Computed values

Compound  Case  Functional  Surface energy [J/m2]
full-Heusler Co$_2$GeTi  (110) face, 6.1 Å film  DFT-PBEsol  1.93